Computed values

A Ba dopant on a Sr site in B1 SrTe (1 in 16) was studied in DFT (PBEsol), where its substitution energy equals -0.01 eV.